Hf2Ir3Al9 (Cmcm) was studied in DFT-r2SCAN, where its theoretical band gap equals 0.00 eV.
Nd₃Si₂S₈I (C2/c, No. 15) was studied in DFT-HSE06 (remark: 4f levels left out), where its theoretical band gap equals 3.51 eV.
LiSc(IO₃)₄ (P-1, No. 2) was studied in DFT-HSE06, where its theoretical band gap equals 4.86 eV.
Within DFT-r2SCAN, Ac₂Ti₂O₅S₂ (I4/mmm, No. 139) is found to have a theoretical band gap of 1.20 eV.
Pd₄AuSn (C2/m, No. 12) was studied in DFT-r2SCAN, where its theoretical band gap equals 0.00 eV.
Within DFT-r2SCAN, Sr₃Ga₂TaO₉ (P-3m1, No. 164) is found to have a theoretical band gap of 0.00 eV.
Within DFT-HSE06, Ba₅P₄ (Cmce, No. 64) is found to have a theoretical band gap of 1.53 eV.
Within DFT-r2SCAN, LaCoAl2 (Cmcm) is found to have a theoretical band gap of 0.00 eV.